First-principles data

At the LAK on r²SCAN geometries level, an O atom (bonded to 3 Ga; 3.25 Å from the defect) at an O vacancy (charge 0; the missing O was bonded to 3 Ga; nearest metals Ga at 1.7 Å, Ga at 1.9 Å, Ga at 3.1 Å, Ga at 3.2 Å and Ga at 3.7 Å) in Ga2O3 in the amorphous phase (remark: such values missed their lab check; a learned potential made the glass; includes a lasting rearrangement of the glass) shows a ¹⁷O quadrupolar coupling constant C_Q of 4.51 MHz.
According to LAK on r²SCAN geometries, an O atom (bonded to 2 In and 2 Zn; to 2 In and 1 Zn without the defect; 2.93 Å from the defect) at an O vacancy (charge +2; the missing O was bonded to 2 Ga and 1 Zn; nearest metals Ga at 2.1 Å, Zn at 2.2 Å, Ga at 2.6 Å, Zn at 3.0 Å and In at 3.2 Å) in InGaZnO4 in the amorphous phase (remark: such values missed their lab check; a learned potential made the glass) has a ¹⁷O quadrupolar coupling constant C_Q of 2.06 MHz.
At the HSE06 on r²SCAN geometries level, an O atom (bonded to 2 In, 1 Ga and 1 Zn at 1.87 to 2.22 Å) in amorphous mixed oxide of indium, gallium and zinc in the atomic proportions 3:2:1 (quenched structure 2, no defects) (remark: such values missed their lab check; a learned potential made the glass) shows a ¹⁷O quadrupolar coupling constant C_Q of -1.41 MHz.
According to HSE06 on r²SCAN geometries, an O atom (bonded to 2 In and 1 Ga; 3.94 Å from the defect) at an O vacancy (charge +2; the missing O was bonded to 1 In and 2 Ga; nearest metals Ga at 2.2 Å, In at 2.6 Å, Ga at 3.0 Å, Zn at 3.4 Å and In at 3.5 Å) in amorphous mixed oxide of indium, gallium and zinc in the atomic proportions 1:3:2 (remark: such values missed their lab check; a learned potential made the glass; includes a lasting rearrangement of the glass) has a ¹⁷O quadrupolar coupling constant C_Q of 5.86 MHz.
At the LAK on r²SCAN geometries level, an O atom (bonded to 1 In, 1 Ga and 1 Zn; 3.27 Å from the defect) at an O vacancy holding one H (charge -1; as H on metal; the missing O was bonded to 2 In and 2 Zn; nearest metals Zn at 2.0 Å, Zn at 2.1 Å, In at 2.1 Å, In at 2.3 Å and In at 3.7 Å) in amorphous mixed oxide of indium, gallium and zinc in the atomic proportions 5:1:6 (remark: such values missed their lab check; a learned potential made the glass; metals trap two of the electrons, and in HSE06 such forms are almost never as stable as charge +1; includes a lasting rearrangement of the glass) shows a ¹⁷O quadrupolar coupling constant C_Q of 4.96 MHz.
At the r²SCAN level, an O atom (bonded to 1 In, 2 Ga and 1 Zn; 3.28 Å from the defect) at an O vacancy (charge 0; the missing O was bonded to 2 Ga and 1 Zn; nearest metals Zn at 1.5 Å, Ga at 1.6 Å, Ga at 2.3 Å, Ga at 2.5 Å and Ga at 3.4 Å) in amorphous mixed oxide of indium, gallium and zinc in the atomic proportions 2:1:1 (remark: such values missed their lab check; a learned potential made the glass) shows a ¹⁷O quadrupolar coupling constant C_Q of -1.57 MHz and an EFG asymmetry parameter η of 0.61.
According to r²SCAN, an O atom (bonded to 2 In and 2 Zn; 2.88 Å from the defect) at an O vacancy holding two H (charge +2; as one H on metal and a hydroxyl; the missing O was bonded to 2 In and 1 Zn; nearest metals Zn at 1.9 Å, In at 2.0 Å, In at 2.3 Å, In at 3.2 Å and In at 3.4 Å) in amorphous In-Zn-O with In:Zn = 1:1 (remark: such values missed their lab check; a learned potential made the glass) has a ¹⁷O quadrupolar coupling constant C_Q of 2.24 MHz and an EFG asymmetry parameter η of 0.37.
At the r²SCAN level, an O atom (bonded to 3 In; 2.52 Å from the defect) at an O vacancy holding one H (charge +1; as H on metal; the missing O was bonded to 4 In; nearest metals In at 1.8 Å, In at 2.6 Å, In at 2.6 Å, In at 3.6 Å and In at 3.6 Å) in amorphous In2O3 (remark: such values missed their lab check; a learned potential made the glass; includes a lasting rearrangement of the glass) shows a ¹⁷O quadrupolar coupling constant C_Q of 3.46 MHz and an EFG asymmetry parameter η of 0.49.